elementary step RhF6* → RhF5* + F* on C2H5-covered Rh(111) with 5.0 preadsorbed C2H5 per nm², 1.01 nm² cell
functional: RPBE//rev-vdW-DF2
remark: any barrier to entering the layer is left out
transition-state energy relative to the gas-phase reactant: -1.48 eV

reaction AlH3(N(CH3)3)* → AlH2(N(CH3)3)* + H* on Al/Sc-terminated Al3Sc(111) precovered with 2.5 (MeCp) per nm², 2.03 nm² cell
functional: RPBE//rev-vdW-DF2
remark: the surface itself rearranges; may include a further rebuilding of the surface
transition-state energy relative to the gas-phase reactant: 0.98 eV

the reaction Ni(Me-amd)2* → Ni(CH3NC(CH3)NCH2)(Me-amd)* + H* on Al/Ni-terminated NiAl(110) precovered with 2.4 Me-amd per nm², 1.64 nm² cell, Me-amd: N,N'-dimethylacetamidinate
functional: optB88-vdW//rev-vdW-DF2
remark: the same calculation in rev-vdW-DF2 missed its lab check on clean surfaces' barriers; any barrier to entering the layer is left out
transition-state energy relative to the gas-phase reactant: -0.51 eV

the reaction AlH3(N(CH3)3)* → AlH3* + N(CH3)3* on Al-terminated Al3Ti(110) precovered with 7.1 CH3 per nm², 1.4 nm² cell
functional: r2SCAN+rVV10//rev-vdW-DF2
remark: the same calculation in rev-vdW-DF2 missed its lab check on clean surfaces' barriers; the layer has a lower arrangement that the search missed; the search may have missed a lower arrangement of the layer; the layer is metastable
transition-state energy relative to the gas-phase reactant: -0.79 eV
ΔE_TS relative to the clean surface (gas-phase reference for both): 0.18 eV

reaction Ru(EtCp)(dmpd)* → Ru(CH3C(CH2)CHC(CH2)CH2)(EtCp)* + H* on Ru(10-15) precovered with 5.9 NH per nm², 1.69 nm² cell, dmpd: 2,4-dimethylpentadienyl
functional: rev-vdW-DF2
remark: this method missed its lab check on clean surfaces' barriers; the barrier may be far too high, as the path may not begin at the reactant's lowest pose; the layer rearranges into a higher form than its reference, and a lower one may exist; the search may have missed a lower arrangement of the layer
transition-state energy relative to the gas-phase reactant: -0.68 eV

the reaction CH2CO* → CHCO* + H* on Cu(111)
functional: RPBE//rev-vdW-DF2
transition-state energy relative to the gas-phase reactant: 1.24 eV

elementary step Ir(CH2CHCH2)(CO)3* → Ir(CH2CCH2)(CO)3* + H* on NH-covered Ir(211) with 7.7 preadsorbed NH per nm², 1.82 nm² cell
functional: optB88-vdW//rev-vdW-DF2
remark: the same calculation in rev-vdW-DF2 missed its lab check on clean surfaces' barriers; the barrier may be far too high, as the path may not begin at the reactant's lowest pose
transition-state energy relative to the gas-phase reactant: -2.37 eV
ΔE_TS relative to the clean surface (gas-phase reference for both): 1.41 eV

reaction Mo((CH3)3CN)2(N(CH3)2)2* → Mo((CH3)3CN)2(N(CH3)2)* + N(CH3)2* on Mo(321) precovered with 1.8 (CH3)3CN per nm², 1.67 nm² cell
functional: optB88-vdW//rev-vdW-DF2
remark: the same calculation in rev-vdW-DF2 missed its lab check on clean surfaces' barriers
transition-state energy relative to the gas-phase reactant: -3.39 eV
ΔE_TS relative to the clean surface (gas-phase reference for both): 0.99 eV

Si2Cl6(ads) → SiCl2SiCl3(ads) + Cl(ads) on Mo3Si(110) (Si termination, F precoverage 14.8 nm⁻²), 1.35 nm² cell
functional: r2SCAN+rVV10//rev-vdW-DF2
remark: the same calculation in rev-vdW-DF2 missed its lab check on clean surfaces' barriers; the layer has a lower arrangement that the search missed; the surface itself rearranges; counts from the reactant's rearranged layer; the top may be too high, as its layer is in a higher form than the reactant's; may include a further rebuilding of the surface; a lower path may have been missed
transition-state energy relative to the gas-phase reactant: 1.85 eV

Cl transfer to the surface (SiCl4* → SiCl3* + Cl*) on the Si-terminated (112) slab of tetragonal WSi2 with a preadsorbed N layer of 7.2 atoms nm⁻², 1.24 nm² cell
functional: r2SCAN+rVV10//rev-vdW-DF2
remark: the same calculation in rev-vdW-DF2 missed its lab check on clean surfaces' barriers; the barrier may be too high, as the path starts above the reactants' lowest state; the saddle has no imaginary mode on a rigid slab; the surface itself rearranges; the layer rearranges into a higher form than its reference, and a lower one may exist
transition-state energy relative to the gas-phase reactant: 1.00 eV

reaction Ru(Me-amd)2(CO)2* → Ru(Me-amd)2(CO)* + CO* on Al-terminated RuAl(100) precovered with 2.5 CH3 per nm², 1.61 nm² cell, Me-amd: N,N'-dimethylacetamidinate
functional: rev-vdW-DF2
remark: this method missed its lab check on clean surfaces' barriers; the barrier may be far too high, as the path may not begin at the reactant's lowest pose; the saddle has no imaginary mode on a rigid slab; any barrier to entering the layer is left out; DFT didn't follow the whole path
transition-state energy relative to the gas-phase reactant: -1.58 eV

reaction TiCpCl3* → TiCpCl2* + Cl* on Al-terminated γ-TiAl(110) precovered with 7.3 CH3 per nm², 1.37 nm² cell
functional: rev-vdW-DF2
remark: this method missed its lab check on clean surfaces' barriers; the surface itself rearranges; counts from the reactant's rearranged layer; any barrier to entering the layer is left out
transition-state energy relative to the gas-phase reactant: 0.22 eV